Computed values

| crystal | case | functional | result |
|---|---|---|---|
| antipolar orthorhombic (Pbca) HfO2 with Sr on 3.12% of the cation sites and compensating vacancies on 1.56% of the O sites | clamped to the polar phase's (001) plane at 0% biaxial strain, in its own lowest orientation, one quasi-random Hf31SrO63 cell | r2SCAN+rVV10 | CN_eff(Sr) 6.4; mean bond length at Sr sites 2.463 Å; CN_eff(Hf) 6.7; mean bond length at Hf sites 2.131 Å; CN_eff(O) 3.4; mean bond length at O sites 2.131 Å |
| ZrO₂ (polar orthorhombic Pca2₁) doped with Sr on 3.12% of the cation sublattice and charge-balanced by vacancies on 1.56% of O sites | film orientation (001), -1% biaxial strain, Zr₃₁SrO₆₃ simulation cell, one quasi-random structure | r2SCAN+rVV10 | CN_eff(Sr) 6.3; mean bond length at Sr sites 2.436 Å; CN_eff(Zr) 6.7; mean bond length at Zr sites 2.136 Å; CN_eff(O) 3.4; mean bond length at O sites 2.136 Å |